Simulation summary

[HSE06] Rb3HgNi2F9 in P-3m1: calculated Eg^dir = 4.53 eV, calculated band gap in the presence of spin-orbit coupling = 4.46 eV
[HSE06] KNaSnS2 in C2/m: calculated Eg^dir = 2.32 eV, calculated band gap in the presence of spin-orbit coupling = 2.31 eV, calculated direct band gap with SOC = 2.31 eV
[HSE06] Li2MnSnO4 in I-4m2: calculated Eg^dir = 2.17 eV, calculated band gap in the presence of spin-orbit coupling = 2.03 eV
[HSE06] Cu2MgRh4S8 in R-3m: calculated Eg^dir = 1.12 eV, calculated band gap in the presence of spin-orbit coupling = 0.98 eV
[HSE06] AgAuS in P21/m: calculated Eg^dir = 0.85 eV, calculated band gap in the presence of spin-orbit coupling = 0.74 eV, calculated direct band gap with SOC = 0.74 eV
[HSE06] C8H6FNO in P21: calculated Eg^dir = 4.25 eV, calculated band gap in the presence of spin-orbit coupling = 4.05 eV
[HSE06] LiCa2PuTe4 in P2/m: calculated Eg^dir = 1.43 eV
[HSE06] CsMgPuS3 in Cmcm: calculated Eg^dir = 3.16 eV
[r²SCAN+rVV10] PbIn2ThBr8 in P2/m: calculated Eg^dir = 2.52 eV, calculated band gap in the presence of spin-orbit coupling = 2.10 eV
[r²SCAN+U] Ca3Ni3PdO8 in R-3m: calculated Eg^dir = 2.02 eV
[HSE06] C20H36NiS8 in P-1: calculated Eg^dir = 0.85 eV, calculated band gap in the presence of spin-orbit coupling = 0.70 eV
[r²SCAN+U] Sc2CrVO6 in R3: calculated Eg^dir = 1.64 eV
[HSE06] RbC3O3 in C2/m: calculated Eg^dir = 1.55 eV, calculated band gap in the presence of spin-orbit coupling = 1.55 eV
[HSE06] RbLiInBr3 in P21/m: calculated Eg^dir = 3.77 eV, calculated band gap in the presence of spin-orbit coupling = 3.71 eV
[HSE06] Li3PaV2Te6 in C2/m: calculated Eg^dir = 2.00 eV, calculated band gap in the presence of spin-orbit coupling = 1.76 eV
[HSE06] ReN2 in P21/c: calculated Eg^dir = 0.77 eV, calculated band gap in the presence of spin-orbit coupling = 0.19 eV, calculated direct band gap with SOC = 0.75 eV
[r2SCAN] CaZnF4 in P21/c: calculated Eg^dir = 5.73 eV
[HSE06] Ba2RuF8 in C2/m: calculated Eg^dir = 2.84 eV
[HSE06] GaO in P41212: calculated Eg^dir = 4.92 eV, calculated band gap in the presence of spin-orbit coupling = 4.85 eV
[HSE06] BaWN3 in P21/c: calculated Eg^dir = 2.35 eV, calculated band gap in the presence of spin-orbit coupling = 2.21 eV, calculated direct band gap with SOC = 2.24 eV
[HSE06] BaSnPoO6 in P312: calculated Eg^dir = 3.16 eV, calculated band gap in the presence of spin-orbit coupling = 3.14 eV, calculated direct band gap with SOC = 3.18 eV
[r²SCAN+rVV10] CsCuZrSe3 in Cmcm: calculated Eg^dir = 0.50 eV
[HSE06] C16H14N2OS2 in C2: calculated Eg^dir = 2.75 eV, calculated band gap in the presence of spin-orbit coupling = 2.72 eV
[HSE06] Ba2ZnHfSe5 in Cmc21: calculated Eg^dir = 1.55 eV, calculated band gap in the presence of spin-orbit coupling = 1.33 eV, calculated direct band gap with SOC = 1.43 eV